DFT results

Pt3Pd (P63/mmc), (0001) surface, 4.6 Å film / DFT (LDA) (remark: doubtful: it includes the strain energy of another functional's geometry) / γ$_{surf}$ 1.8 J m⁻²
orthorhombic Au1 Mg2 Sr1 (110) surface (Cmcm), 12.3 Å slab / MACE-MPA-0 (machine-learned potential) / γ$_{surf}$ 0.6 J m⁻²
MgScIr4Ga2 (P4/mmm), neutral Ir-on-Ga antisite (site 1 of 2), 32-atom cell, from the pure elements / DFT-PBEsol / defect formation enthalpy ΔH$_{f}$ 3.0 eV
tetragonal Ge3 N4 O3 Y2 (100) surface (P-42$_{1}$m), 11.7 Å slab / HSEsol / calculated lowest direct bandgap 3.295 eV